Simulation summary

Zr3Ir7Si4 (C2/m) was studied in DFT (r2SCAN), where its Bader partial charge averaged over Zr sites equals 1.83 e, its Bader partial charge averaged over Ir sites equals -1.37 e and its Bader partial charge averaged over Si sites equals 1.03 e.